Computed values

Calculations on A-site-ordered perovskite Cr4Cu3YO12 with r2SCAN+U yield a formation energy of -2.0 eV/atom.
Calculations on SnMgBi2O6 (R3) with the study of doping limits (r2SCAN+rVV10, against HSE06's band edges) yield an E_C − E_F at the n-type doping limit of 1.84 eV and a p-type pinning level E_pin − E_VBM of 1.29 eV.
Calculations on TlPd5Sb3(021) (Cmcm) with r2SCAN yield a surface energy γ of 0.7 J m⁻².
With HSE06, we obtain for ZrTi2O6 (C2/m) a calculated band gap of 4.7 eV.
Calculations on AuAgSe (Cmcm) with r2SCAN yield a high-frequency dielectric constant ε_∞ (r2SCAN) of 9.00.
Calculations on Ti2Si2O7 (C2/m) with harmonic phonons (r2SCAN+U, with PBEsol+U's Born charges) yield a lowest ω_opt(Γ) (r2SCAN+U, < 0 if imaginary) of -49 cm-1, a highest zone-centre mode frequency from r²SCAN+U, neglecting LO–TO splitting of 1173 cm-1, a lowest phonon frequency at cell-doubling wave vectors (r2SCAN+U, negative if imaginary) of -149 cm-1, a wavenumber of the largest imaginary mode at the r²SCAN+U level (written as negative, 0 if absent) of -149 cm-1 and a highest lattice vibrational frequency from r2SCAN with a Hubbard U correction of 1237 cm-1.
Calculations on Ce2CaPN5 (I4/mcm) with r2SCAN yield a volume per atom of 13 Å3/atom.
With r2SCAN, we obtain for the (110) surface of TiRh2Be (Fm-3m) a vacuum work function of 4.5 eV.
Calculations on the (011) surface of NaIrO3 (Cmcm) with PBEsol yield a surface energy γ of 0.9 J m⁻².
Calculations on MgAg2SiSe4 (I-42m) with derived from a search for surface states (r2SCAN) yield a semilocal E_g(surface)/E_g(bulk) of 100 %.
With r2SCAN+rVV10, we obtain for β-V2O5 a net spin moment of 0.0 Bohr magnetons per atom.
Calculations on CaTb2Se4 (Pnma) with G₀W₀@r2SCAN (remark: 4f levels left out) yield a calculated electronic energy gap E_g in the G0W0 approximation of 2.56 eV.